Task: estimate the GGA-PBEsol result for the point defect Be_Co in inverse Heusler Fe2CoGe (1 in 8).
Answer: substitution energy 0.68 eV

Q: What does r²SCAN give for CuAl2Ru2 (P4/m, #83)?
A: The D(E) averaged from about 0.4 eV below to about 0.4 eV above EF is 0.601 states/eV per atom.

Q: What does GGA-PBEsol give for CuAgCdSnSe4 (C2, #5)?
A: The density is 5.824 g/cm^3, the ⟨dNN⟩ is 2.469 Å, the mean interatomic distance between copper and its 4 nearest neighbouring atoms is 2.382 Å and the mean interatomic distance between silver and its 4 nearest neighbouring atoms is 2.599 Å.

Q: What does r²SCAN give for the neutral point defect V_Bi in BaMg2Bi2 (I4/mmm, #139) (45-atom cell)?
A: The calculated largest gap near EF is 0.611 eV and the calculated ε(lowest unoccupied) − ε(highest occupied) is 0.000 eV.

Q: What does GGA-PBEsol give for the point defect S_I in SrCaNI (P63mc, #186) (1 in 8) (remark: doubtful: the moment doesn't fit the electron count, so bands are partly filled on this k-mesh)?
A: The net spin magnetization integrated over the cell is 0.896 μ_B and the maximum site-projected spin moment is 0.262 μ_B.

Q: What does GGA-PBEsol give for the point defect Pb_In (site 2 of 2) in In4GaAlN6 (R3, #146) (1 in 8)?
A: The substitution energy is 1.83 eV.

Q: What does r²SCAN give for Ba2LiAg3In4 (P-4m2, #115)?
A: The a-axis lattice constant is 4.869 Å, the unit cell dimension c is 11.41 Å, the density is 6.535 g/cm^3, the ⟨dNN⟩ is 2.992 Å and the mean interatomic distance between indium and its 4 nearest neighbouring atoms is 2.833 Å.

Q: What does GGA-PBEsol give for the (110) surface of TiAu2Al (P4/mmm) (6.5 Å film)?
A: The net magnetic moment μ is 0.05 μ_B/atom.

Q: What does BEEF-vdW give for a (110)-oriented surface of Ge4C (C2/m, #12) (14.4 Å film) (remark: doubtful: the gap is so narrow that the bands may be crossed or inverted)?
A: The calculated electronic band gap is 0.08 eV.

Q: What does HSE give for a (001)-oriented surface of Sn2HgS3 (I4/mmm, #139) (17.7 Å film)?
A: The D(E) averaged from about 0.2 eV below to about 0.2 eV above EF is 0.075 states/eV per atom.

Task: estimate the vdW-DF2 result for a (10-10)-oriented surface of LuAuIn (P-62m, #189) (20.0 Å film).
Answer: D(E) averaged from about 0.2 eV below to about 0.2 eV above EF 0.475 states/eV per atom

Task: estimate the GGA-PBEsol result for Ca3Mg2In2 (Immm).
Answer: bulk modulus B 33 GPa

Task: estimate the r²SCAN result for Ag2CdSiS4 (I-42m, #121).
Answer: a-axis lattice constant 5.549 Å, unit cell dimension c 11.57 Å, density 4.514 g/cm^3, ⟨dNN⟩ 2.295 Å and minimum atomic pair distance r_min 2.139 Å

Q: What does r²SCAN give for the point defect Al_Zn in Pd2NiZn (P4/mmm, #123) (1 in 8)?
A: The a-axis lattice constant is 4.240 Å, the unit cell dimension c is 2.953 Å, the ⟨d⟩ from the doped site to its 8 NNs is 2.560 Å and the per-atom volume change ΔV/V0 is -0.031 %.

Task: estimate the HISS result for the (11-20) surface of KInSbH (R3m) (6.8 Å film) (remark: doubtful: it includes the strain energy of another functional's geometry).
Answer: surface energy 0.44 J/m²

Q: What does r²SCAN give for TiAl (P3m1, #156)?
A: The a-axis lattice constant is 2.914 Å and the unit cell dimension c is 22.57 Å.

Q: What does PET-OMAD-S+D3(BJ) (machine-learned potential) give for Al2BP2As (I-4m2, #119)?
A: The Hill shear modulus is 47.54 GPa, the VRH Young's modulus is 123.2 GPa, the second-order elastic constant C11 is 161.7 GPa, the second-order elastic constant C12 is 51.09 GPa, the second-order elastic constant C13 is 75.69 GPa and the second-order elastic constant C33 is 180.9 GPa.

Task: estimate the HSE result for a (101)-oriented surface of BaRh2Ge2 (I4/mmm, #139) (7.9 Å film).
Answer: calculated electronic band gap 0.00 eV

Q: What does MS-B86bl give for a (10-10)-oriented surface of TiPdSi (P-62m, #189) (14.7 Å film)?
A: The work function φ is 4.26 eV.

Task: estimate the r2SCAN+SOC result for HfPd (Cmcm, #63).
Answer: D(E) averaged from about 0.4 eV below to about 0.4 eV above EF 0.598 states/eV per atom

Q: What does r2SCAN+D3(BJ)+SOC give for the point defect C_S (site 3 of 4) in 6R-TaS2 (1 in 16)?
A: The D(E) averaged from about 0.4 eV below to about 0.4 eV above EF is 0.399 states/eV per atom.

Q: What does vdW-DF2 give for Sn3GeSi6 (Cm)?
A: The calculated largest gap near EF is 0.296 eV and the calculated ε(lowest unoccupied) − ε(highest occupied) is 0.296 eV.

Q: What does SCAN+rVV10 give for the neutral point defect V_In (site 2 of 3) in Sc2RhIn8 (P4/mmm, #123) (33-atom cell)?
A: The D(E) averaged from about 0.4 eV below to about 0.4 eV above EF is 0.383 states/eV per atom.

Task: estimate the HSE result for the neutral point defect V_Al (next to 1 As and 3 Sb) in Ga2AlAsSb2 (Pm, #6) (24-atom cell).
Answer: calculated largest gap near EF 0.277 eV and calculated ε(lowest unoccupied) − ε(highest occupied) 0.000 eV